Simulation summary

Within r²SCAN+rVV10, RbBaPdS7 [Cm] is found to have a cell volume per atom of 25.5 Å3/atom. Within G0W0 with the Bethe-Salpeter equation (from r²SCAN), scheelite-type TcTlO₄ is found to have a computed G0W0+BSE optical gap of 3.43 eV, a lowest zero-momentum exciton energy E_X (G0W0/BSE) of 3.50 eV and a computed exciton binding energy included in the optical gap of 1.01 eV. FeTlRb₂F₆ [Fm3̄m, cubic] was studied in r²SCAN+U, where its cell volume per atom equals 18.8 Å3/atom. Within DFT (PBE), BaCaDy2Se4S [Cmcm] is found to have a ΔE_f of -2.02 eV per atom. Within r2SCAN meta-GGA, HfScCsO₄ [I4̄, tetragonal] is found to have a ρ of 4.18 g cm⁻³, an energy above the lowest-energy combination of other phases of 158 meV/atom and an atomization energy per atom of 6.40 eV per atom. Sn₂Zn₃Hg₃Rh₈ [Pm3̄m, cubic] was studied in r2SCAN meta-GGA, where its cell volume per atom equals 15.5 Å3/atom. Within r²SCANh, NaSbO₂ [C2/c, monoclinic] is found to have a net magnetic moment μ of 0.00 μB per atom. Fe₃O₆B [P6₃/m, hexagonal] was studied in HSE06 hybrid DFT, where its computed minimum direct band gap equals 3.90 eV and its ρ equals 4.38 g cm⁻³. Pa₂CuO₆ [Immm, orthorhombic] was studied in r2SCAN meta-GGA, where its largest site-resolved magnetic moment equals 0.65 Bohr magnetons, its saturation magnetic polarisation J_s equals 0.00 T and its energy of the lowest non-ferromagnetic order relative to the ferromagnetic state equals -1 meV per magnetic atom. Within r2SCAN meta-GGA, Co₃FeSc₂ [R3̄m, rhombohedral] is found to have a ρ of 6.42 g cm⁻³, an energy above the lowest-energy combination of other phases of -7 meV/atom, an atomization energy per atom of 4.76 eV per atom and a density of states at the Fermi level of 0.65 per eV per atom. Within r2SCAN meta-GGA, Rh₃Ni₃TiB₃ [P6₃mc, hexagonal] is found to have a cell volume per atom of 10.7 Å3/atom. Cs2Ga2GeAs4 [Ima2] was studied in r2SCAN meta-GGA, where its net magnetic moment μ equals 0.00 μB per atom. PbGeF₆ [R3̄m, rhombohedral] was studied in DFT (PBE), where its computed minimum direct band gap equals 5.47 eV. Within DFT (PBE), Be₆Sc₅Si₆ [P3̄1m, trigonal] is found to have a ρ of 2.91 g cm⁻³, an energy above the lowest-energy combination of other phases of 119 meV/atom, an atomization energy per atom of 4.55 eV per atom and a density of states at the Fermi level of 0.45 per eV per atom. BiGe₃Te₂ [R3̄m, rhombohedral] was studied in HSE06 hybrid DFT, where its computed band-gap energy equals 0.00 eV. Cs2U3Si2O13 [R-3m] was studied in r2SCAN meta-GGA (remark: the magnetic order is undecided), where its net magnetic moment μ equals 0.10 μB per atom. NaMgBi [P4/nmm] was studied in r²SCAN+rVV10, where its ΔE_f equals -0.52 eV per atom. Li11Fe2N7 [P1] was studied in r2SCAN meta-GGA, where its ΔE_f equals -0.51 eV per atom. NaHF₂ [R3̄m, rhombohedral] was studied in r2SCAN meta-GGA, where its net magnetic moment μ equals 0.00 μB per atom. ordered AuI₀.₇₅Cl₀.₂₅ [Cmm2, orthorhombic] was studied in rev-vdW-DF2, where its ΔE_f equals -0.06 eV per atom. Within r2SCAN meta-GGA, Sc₂ON [I4₁/amd, tetragonal] is found to have a modulus of rigidity (G) of 149 GPa and a Young's modulus E of 359 GPa. BiKTe₂ [R3̄m, rhombohedral] was studied in HSE06 hybrid DFT, where its computed band-gap energy equals 1.60 eV. Within HSE06 hybrid DFT, K₂Ge₄Se₉ [P1, triclinic] is found to have a computed band-gap energy of 1.97 eV. Within r2SCAN meta-GGA, Pt₅Ir₂Ni₇Ta₆ [Cm, monoclinic] is found to have a ρ of 16.73 g cm⁻³, an atomization energy per atom of 6.70 eV per atom and a density of states at the Fermi level of 0.399 per eV per atom.